compound & system & theory & remark & Ti 2p3/2 binding energy (referenced to the Fermi level, calibrated to one measured line) [eV] \\
\hline
bare TiN(100) & surface Ti atom (bonded to 5 N, and to Cl of the adsorbate; level with the adsorbate-free surface's top heavy atom; one of 4 alike) beside intact adsorbed SnCl4, coverage 0.86 per nm² & PBEsol ΔSCF on r2SCAN+rVV10 geometries & its lab check passed, but had no case like this; its calibration, in a metal, may not carry over & 454.99 \\
bare C54-TiSi2(001) & surface Ti atom (bonded to 8 Si, and to C of the adsorbate; level with the adsorbate-free surface's top heavy atom) beside reacted SiMe3F (split into C3H9Si (on Si and Ti) and F (on Ti)), coverage 0.64 per nm² & RPBE ΔSCF on r2SCAN+rVV10 geometries & its lab check passed, but had no case like this; the thin slab distorts; the surface is metastable, as it has a lower form; its calibration, in a metal, may not carry over; other products may be lower & 453.91 \\